compound & symmetry & functional & result \\
\hline
tetragonal CoNi₂Rh & I4/mmm & r2SCAN & permittivity at 633 nm (ε1) -11; permittivity at 633 nm (ε2) 31 \\
tetragonal BaZnBiAs & I4/mmm & r2SCAN+rVV10 & reflectance (450 nm) 36 %; reflectance (550 nm) 26 %; reflectance (633 nm) 37 %; reflectance (650 nm) 39 % \\